HSE06 hybrid DFT run on wurtzite AlN (space group P63mc), Li migration by the interstitial mechanism, path: the lowest for long-range travel along one line, charge +1 (remark: not checked against measurements) finished: lowest eigenvalue of the saddle-point elastic dipole tensor relative to the orientation-averaged ground state (positive for lattice expansion) = -1.5 eV, intermediate principal component of the activation elastic dipole, saddle point minus orientation-averaged ground state (positive if it expands the crystal) = 4.5 eV, largest principal value of the saddle-point elastic dipole tensor relative to the orientationally averaged ground-state dipole tensor (positive for lattice expansion) = 4.5 eV
r2SCAN meta-GGA run on β-SiC, interstitial hydrogen diffusion, path: the lowest for long-range travel, charge +1 (remark: not checked against measurements) finished: lowest eigenvalue of the saddle-point elastic dipole tensor relative to the orientation-averaged ground state (positive for lattice expansion) = -6.5 eV, intermediate principal component of the activation elastic dipole, saddle point minus orientation-averaged ground state (positive if it expands the crystal) = 1.3 eV, largest principal value of the saddle-point elastic dipole tensor relative to the orientationally averaged ground-state dipole tensor (positive for lattice expansion) = 1.6 eV
r2SCAN meta-GGA run on corundum (Al₂O₃), vacancy-mediated silicon diffusion on the aluminum sublattice, path: the lowest for long-range travel within one plane, charge -2 (remark: not checked against measurements) finished: lowest eigenvalue of the saddle-point elastic dipole tensor relative to the orientation-averaged ground state (positive for lattice expansion) = -2.1 eV, intermediate principal component of the activation elastic dipole, saddle point minus orientation-averaged ground state (positive if it expands the crystal) = 10.0 eV, largest principal value of the saddle-point elastic dipole tensor relative to the orientationally averaged ground-state dipole tensor (positive for lattice expansion) = 13.5 eV
DFT (PBEsol) run on ferroelectric orthorhombic HfO₂, interstitial nickel diffusion, path: the lowest for long-range travel along one line, charge 0 (remark: not checked against measurements) finished: lowest eigenvalue of the saddle-point elastic dipole tensor relative to the orientation-averaged ground state (positive for lattice expansion) = -1.9 eV, intermediate principal component of the activation elastic dipole, saddle point minus orientation-averaged ground state (positive if it expands the crystal) = 0.9 eV, largest principal value of the saddle-point elastic dipole tensor relative to the orientationally averaged ground-state dipole tensor (positive for lattice expansion) = 12.7 eV